DFT results

cobalt germanide Co5Ge7 (No. 107) by DFT-r2SCAN -> nearest neighbours (Co–Ge) 2.27 Å
Sr-Pd-Ag compound Sr3PdAg (No. 14) by DFT-r2SCAN -> mean Bader charge (Sr) 1.19 e, mean Bader charge (Pd) -1.94 e, mean Bader charge (Ag) -1.63 e
Ni6InAs (P4/mmm) by DFT-r2SCAN -> net moment 0.04 μB per atom
Rb2I2Br5 (No. 1) by r²SCAN+rVV10 -> mean Bader charge (Rb) 0.87 e, mean Bader charge (I) 0.30 e, mean Bader charge (Br) -0.46 e
RbMgNpTe3 (Cmcm) by r²SCAN+rVV10 -> hole mass (along a) 0.24 m_e, hole mass (along b) 4.0 m_e, hole mass (along c) 19 m_e
HfSbTe (Immm) by DFT-HSE06 -> calculated band gap with spin-orbit coupling 0.00 eV
Nb-Cr-Al compound Nb3Cr8Al (No. 156) by DFT-r2SCAN -> mean Bader charge (Nb) 0.76 e, mean Bader charge (Cr) -0.40 e, mean Bader charge (Al) 0.89 e
lithium iron fluoride Li6FeF8 (No. 71) by r²SCAN+U -> energy above hull 66 meV/atom, density 3.00 g/cm³
LiNiOF2 (No. 14) by DFT-HSE06 -> calculated least direct gap 4.83 eV
Ru-Rh-Pt compound Ru2Rh6Pt (No. 12) by DFT-r2SCAN -> colour CIELAB (L*) 92, colour CIELAB (a*) -1, colour CIELAB (b*) 2, colour CIELAB (C*) 2
Sc-Ti-Ru compound Sc3TiRu4 (No. 166) by DFT-r2SCAN -> energy of formation -0.63 eV per atom
lanthanum ruthenium aluminum carbide La2Ru2Al2C (No. 12) by DFT-r2SCAN -> volume 20.3 Å³ per atom